rhombohedral Li7NbO6 [No. 146]; HSE06; theoretical min. direct gap 5.511 eV